RbKNaInCl6 [P21, monoclinic] by HSEsol => magnetization M 0.0 Bohr magnetons per atom
NaRhRuO4 [Pnma] by r2SCAN meta-GGA => rigidity modulus 74 GPa, elastic modulus (E) 195 GPa
B3C3N2 [P-6m2, hexagonal] by HSE06 hybrid DFT => computed direct band gap 2.18 eV
NaCaSbO4 [P4122, tetragonal], (001) face by r2SCAN meta-GGA => surface formation energy 0.8 J/m2